Within r²SCAN, Ta3W6Mo (P21/m) is found to have a Fermi-level DOS including spin-orbit effects of 0.39 per eV per atom. Within r2SCAN+U, Cr2O(PO4) (C2/c) is found to have a hull distance of 40 meV atom⁻¹ and a density of 3.99 g/cm³.